vanadium nickel silicide VNi2Si2 (space group I4/mmm) by GGA-PBEsol → lowest optical phonon frequency at Γ (imaginary shown as negative) 158.5 cm⁻¹